Ga3Al4P2As5 (Cm, monoclinic), -3% biaxial strain in the (010) plane by PET-OMat-S (machine-learned potential) → elastic strain energy 19.25 meV per atom, average in-plane stress (σ_xx + σ_yy)/2 (tensile > 0) -4.572 GPa
Hg3SSeTe (Imm2, orthorhombic) by PBE (remark: doubtful) → E_form 0.0 eV atom⁻¹
CoNi3B2 (C2) by PBE → calculated bandgap energy 0.0 eV
ScGaB2N4 (P-42m), +1.6% uniaxial strain along [110], other dimensions held by r2SCANh → calculated direct gap E_g,dir 3.719 eV
Ga2Al3BAs6 (P3m1, trigonal) by GFN1-xTB (tight binding) → V/N 21 Å3/atom
chalcopyrite copper indium diselenide (I-42d, tetragonal), -1.5% biaxial strain in the (001) plane by SevenNet-0 (machine-learned potential) → elastic strain energy 1.632 meV per atom, average in-plane stress (σ_xx + σ_yy)/2 (tensile > 0) -0.708 GPa
Sn2PtS5Se (Cm), +3% biaxial strain in the (100) plane by HSE06@PBE → calculated bandgap energy 1.5 eV
NaAg2PS4 (I-42m) by PET-OMat-S (machine-learned potential) → frequency of the lowest Γ-point optical mode (negative values denote imaginary frequencies) 24.51 cm^-1